DFT results

compound	case	theory	result
first transition state in the aqueous cleavage of the Si-Si bond of SiH2(OH)-Si(OH)3 (a cluster model of silicon) by HF2⁻	3 further explicit waters, etchant at 1 mol/L, associative path; at this point: Si-F forms and H transfer	ωB97M-V/SMD//B3LYP-D4	Si-Si Wiberg bond order (bond to the leaving group) 0.85; net atomic charge of the silicon centre from intrinsic atomic orbitals 0.70 e; net atomic charge of the leaving Si from IAO population analysis 1.53 e; Wiberg bond order of the Si–F bond being formed 0.09
the second transition state in the aqueous oxidation of the Si-Si bond of SiH2(OH)-Si(SiH3)(GeH3)2 (a cluster model of SiGe) by H2O2	3 further explicit waters, etchant at 1 mol/L, multistep oxidation; at this point: 2 H transfers	ωB97M-V/SMD//B3LYP-D4	Si-Si Wiberg bond order (bond to the leaving group) 0.85; net atomic charge of the silicon centre from intrinsic atomic orbitals 0.91 e; net atomic charge of the leaving Si from IAO population analysis -0.16 e
the intermediate in the aqueous oxidation of the Si-Si bond of SiF-Si at a corner of a ten-atom cage cut from silicon and capped with H, as on a (111) face (a cluster model of silicon) by peracetic acid	3 further explicit waters, etchant at 1 mol/L, multistep oxidation; at this point: adduct	ωB97M-V/SMD//B3LYP-D4	Si-Si Wiberg bond order (bond to the leaving group) 0.83; net atomic charge of the silicon centre from intrinsic atomic orbitals 0.71 e; net atomic charge of the leaving Si from IAO population analysis 0.10 e; Si-O WBO (newly formed bond) 0.30
first transition state in the aqueous cleavage of the Si-Si bond of Si(OH)-Si at a corner of a ten-atom cage cut from silicon and capped with H, as on a (111) face (a cluster model of silicon) by OH⁻	3 further explicit waters, etchant at 1 mol/L, direct path with no adduct; at this point: Si-O forms, Si-Si breaks and H transfer	ωB97M-V/SMD//B3LYP-D4	Si-Si Wiberg bond order (bond to the leaving group) 0.85; net atomic charge of the silicon centre from intrinsic atomic orbitals 0.64 e; net atomic charge of the leaving Si from IAO population analysis 0.10 e; Wiberg bond order of the Si–O bond being formed 0.12
the first transition state in the aqueous cleavage of the Si-Si bond of SiH(OH)-SiH2 in the ring SiH(OH)(SiH2)3 (a cluster model of amorphous silicon) by HF2⁻	3 further explicit waters, etchant at 1 mol/L, associative path; at this point: Si-F forms	ωB97M-V/SMD//B3LYP-D4	Si-Si Wiberg bond order (bond to the leaving group) 0.93; net atomic charge of the silicon centre from intrinsic atomic orbitals 0.79 e; net atomic charge of the leaving Si from IAO population analysis 0.16 e; Wiberg bond order of the Si–F bond being formed 0.23
second transition state in the aqueous cleavage of the Si-Si bond of Si(SiH3)2F-SiH3 (a cluster model of silicon) by water	3 further explicit waters, in pure water, associative path; at this point: Si-Si breaks and 2 H transfers	ωB97M-V/SMD//B3LYP-D4	Si-Si Wiberg bond order (bond to the leaving group) 0.06; net atomic charge of the silicon centre from intrinsic atomic orbitals 1.10 e; net atomic charge of the leaving Si from IAO population analysis -0.24 e
intermediate in the aqueous cleavage of the Si-Si bond of Si(SiH3)F2-SiH3 (a cluster model of silicon) by HCl	3 further explicit waters, etchant at 1 mol/L, its parts already together, associative path; at this point: adduct	ωB97M-V/SMD//B3LYP-D4	Si-Si Wiberg bond order (bond to the leaving group) 0.94; net atomic charge of the silicon centre from intrinsic atomic orbitals 1.07 e; net atomic charge of the leaving Si from IAO population analysis 0.35 e; Si-Cl WBO (newly formed bond) 0.25
first transition state in the aqueous cleavage of the Si-Si bond of SiH2(OH)-SiH2OH (a cluster model of silicon) by OH⁻	3 further explicit waters, etchant at 1 mol/L, associative path; at this point: Si-O forms and H transfer	ωB97M-V/SMD//B3LYP-D4	Si-Si Wiberg bond order (bond to the leaving group) 0.93; net atomic charge of the silicon centre from intrinsic atomic orbitals 0.80 e; net atomic charge of the leaving Si from IAO population analysis 0.82 e; Wiberg bond order of the Si–O bond being formed 0.15
first intermediate in the aqueous oxidation of the Si-Si bond of SiH2(OH)-SiH3 (a cluster model of silicon) by H2O2	3 further explicit waters, etchant at 1 mol/L, multistep oxidation; at this point: adduct	ωB97M-V/SMD//B3LYP-D4	Si-Si Wiberg bond order (bond to the leaving group) 0.92; net atomic charge of the silicon centre from intrinsic atomic orbitals 0.90 e; net atomic charge of the leaving Si from IAO population analysis 0.30 e
first intermediate in the aqueous cleavage of the Si-Si bond of Si(SiH3)2(OH)-SiH3 (a cluster model of silicon) by HF2⁻	3 further explicit waters, etchant at 1 mol/L, associative path; at this point: adduct	ωB97M-V/SMD//B3LYP-D4	Si-Si Wiberg bond order (bond to the leaving group) 0.97; net atomic charge of the silicon centre from intrinsic atomic orbitals 0.51 e; net atomic charge of the leaving Si from IAO population analysis 0.40 e; Si-F WBO (newly formed bond) 0.20
second transition state in the aqueous oxidation of the Si-Si bond of Si(GeH3)2(OH)-SiH3 (a cluster model of SiGe) by HO2⁻	3 further explicit waters, etchant at 1 mol/L, multistep oxidation; at this point: Si-O forms, Si-Si breaks, O-O breaks and 2 H transfers	ωB97M-V/SMD//B3LYP-D4	Si-Si Wiberg bond order (bond to the leaving group) 0.73; net atomic charge of the silicon centre from intrinsic atomic orbitals 0.88 e; net atomic charge of the leaving Si from IAO population analysis 0.33 e
first intermediate in the aqueous cleavage of the Si-Si bond of SiH2-SiH2 in the ring SiH2(SiH2)4 (a cluster model of amorphous silicon) by F⁻	3 further explicit waters, etchant at 1 mol/L, associative path; at this point: adduct	ωB97M-V/SMD//B3LYP-D4	Si-Si Wiberg bond order (bond to the leaving group) 0.98; net atomic charge of the silicon centre from intrinsic atomic orbitals 0.39 e; net atomic charge of the leaving Si from IAO population analysis 0.20 e; Si-F WBO (newly formed bond) 0.22
first intermediate in the aqueous cleavage of the Si-Si bond of Si(OH)-Si at a corner of a ten-atom cage cut from silicon and capped with H, as on a (111) face (a cluster model of silicon) by F⁻	3 further explicit waters, etchant at 1 mol/L, associative path; at this point: adduct	ωB97M-V/SMD//B3LYP-D4	Si-Si Wiberg bond order (bond to the leaving group) 0.75; net atomic charge of the silicon centre from intrinsic atomic orbitals 0.81 e; net atomic charge of the leaving Si from IAO population analysis 0.03 e; Si-F WBO (newly formed bond) 0.36
second transition state in the aqueous cleavage of the Si-Si bond of Si(OSiH3)2(SiH3)-SiH3 (a cluster model of silicon under its native oxide) by F⁻	3 further explicit waters, etchant at 1 mol/L, associative path; at this point: Si-Si breaks	ωB97M-V/SMD//B3LYP-D4	Si-Si Wiberg bond order (bond to the leaving group) 0.26; net atomic charge of the silicon centre from intrinsic atomic orbitals 1.46 e; net atomic charge of the leaving Si from IAO population analysis -0.20 e
first transition state in the aqueous oxidation of the Si-Si bond of Si(SiH3)2(OH)-SiH3 (a cluster model of silicon) by ClO⁻	3 further explicit waters, etchant at 1 mol/L, multistep oxidation; at this point: Si-O forms	ωB97M-V/SMD//B3LYP-D4	Si-Si Wiberg bond order (bond to the leaving group) 0.94; net atomic charge of the silicon centre from intrinsic atomic orbitals 0.49 e; net atomic charge of the leaving Si from IAO population analysis 0.40 e
aqueous SiH(OH)-Si on an edge of a ten-atom cage cut from silicon and capped with H, as on a (100) face	before any attack on the bond shown by the dash	ωB97M-V/SMD//B3LYP-D4	Si-Si Wiberg bond order (bond to the leaving group) 0.94; net atomic charge of the silicon centre from intrinsic atomic orbitals 0.74 e; net atomic charge of the leaving Si from IAO population analysis -0.02 e; orbital energy of the HOMO -9.195 eV; lowest unoccupied molecular orbital (LUMO) energy (state may be diffuse) 0.374 eV